Compound & Symmetry & System & Method & Remark & Formation energy [eV] \\
\hline
BaCuAs & No. 194 & neutral Ba vacancy (V_Ba), 24-atom host supercell, chemical potentials taken from the elemental phases & r2SCAN+SOC & doubtful: it includes the strain energy of another functional's geometry & 3.8 \\
Fe4NiGa2 & R-3m & neutral Ga vacancy, 28-atom cell, from the pure elements & r2SCAN+rVV10 & doubtful: it includes the strain energy of another functional's geometry & 2.5 \\
Ba6RhSb2 & No. 157 & neutral Ba vacancy (V_Ba) (11-fold site), 27-atom host supercell, chemical potentials taken from the elemental phases & vdW-DF3-opt1 & doubtful: it includes the strain energy of another functional's geometry & 0.6 \\
Cs2V5O13 & No. 107 & neutral Ne in an interstitial position (Ne_i), 40-atom host supercell, chemical potentials taken from the elemental phases & r2SCAN+D3(BJ)-ATM & doubtful: it includes the strain energy of another functional's geometry & -0.1 \\
VNiGa & No. 194 & neutral Ga vacancy (Vac_Ga), 36-atom host supercell, chemical potentials taken from the elemental phases & r2SCAN+rVV10 & - & 1.4 \\
silver antimonate & No. 12 & neutral O vacancy (V_O) (site 2 of 2), 30-atom host supercell, chemical potentials taken from the elemental phases & DFT (r2SCAN) & - & 3.4 \\
Sr4SbBr5 & No. 12 & neutral Sr vacancy (V_Sr) (next to 4 Br and 2 Sb), 30-atom host supercell, chemical potentials taken from the elemental phases & hybrid DFT (HSE06) & - & 3.9 \\
Co4PtNi & No. 191 & neutral antisite Co on the Pt sublattice (Co_Pt), 36-atom host supercell, chemical potentials taken from the elemental phases & PET-OMat-S (machine-learned potential) & - & 0.6 \\
TaNiGe & No. 189 & neutral Ge vacancy (V_Ge) (next to 3 Ni and 6 Ta), 27-atom host supercell, chemical potentials taken from the elemental phases & hybrid DFT (HSE06) & doubtful: it includes the strain energy of another functional's geometry & 2.5 \\
Ti4Co3 & No. 148 & neutral Ti vacancy (V_Ti) (next to 8 Ti), 28-atom host supercell, Ti-rich regime & vdW-DF2 & doubtful: it includes the strain energy of another functional's geometry & -0.8 \\
AuAgCu2 & P4/mmm & neutral Cu vacancy, 32-atom cell, from the pure elements & DFT (r2SCAN) & - & 0.5 \\
TaWMoSe6 & Cm & neutral Se vacancy (site 4 of 6), 27-atom cell, from the pure elements & DFT (LDA) & doubtful: it includes the strain energy of another functional's geometry & 3.2 \\
HfSn2GeO8 & No. 8 & neutral O vacancy (V_O) (site 7 of 8), 36-atom host supercell, chemical potentials taken from the elemental phases & DFT (PBEsol) & - & 4.0 \\
SnGeSi10 & No. 156 & neutral antisite Ge on the Si sublattice (Ge_Si) (site 5 of 10), 48-atom host supercell, chemical potentials taken from the elemental phases & WC & doubtful: it includes the strain energy of another functional's geometry & 0.0 \\
Sc2HfS4 & No. 65 & neutral S vacancy (V_S) (4-fold site), 28-atom host supercell, chemical potentials taken from the elemental phases & DFT (PBEsol) & - & 4.1 \\
rorisite (CaFCl) & No. 129 & neutral F vacancy (V_F), +1.2% biaxial (001) strain, 24-atom supercell, elemental reference states & r2SCAN+rVV10 & - & 7.0 \\
AlPSiS & - & neutral S-on-P antisite in a sheet, 48-atom cell, from the pure elements & r2SCAN+D4 & - & 0.3 \\
LaY2Cu2Al7 & C2/m & neutral La-on-Cu antisite, 36-atom cell, from the pure elements & PET-OMat-S (machine-learned potential) & - & 3.1 \\
ZrPd14Sn & No. 123 & neutral O in an interstitial position (O_i), 32-atom host supercell, chemical potentials taken from the elemental phases & SevenNet-l3i5 (machine-learned potential) & - & -0.1 \\
TaNbCu2Al2 & No. 38 & neutral antisite Al on the Cu sublattice (Al_Cu) (site 2 of 3), 36-atom host supercell, chemical potentials taken from the elemental phases & PET-OMAD-S (machine-learned potential) & - & 0.1 \\
Au2AgAl & No. 123 & neutral antisite Al on the Au sublattice (Al_Au), 32-atom host supercell, chemical potentials taken from the elemental phases & SCAN+rVV10 & doubtful: it includes the strain energy of another functional's geometry & 0.3 \\
Y4ZnSe3 & No. 221 & neutral interstitial Se (Se_i), 32-atom host supercell, chemical potentials taken from the elemental phases & hybrid DFT (HSE06) & doubtful: it includes the strain energy of another functional's geometry & 0.5 \\
InScO3 & No. 160 & neutral O vacancy (V_O) (site 1 of 3), 35-atom host supercell, chemical potentials taken from the elemental phases & DFT (r2SCAN) & - & 6.7 \\
RhIn5 & No. 140 & neutral interstitial Rh (Rh_i), 24-atom host supercell, In-rich regime & DFT (r2SCAN) & doubtful & 0.7 \\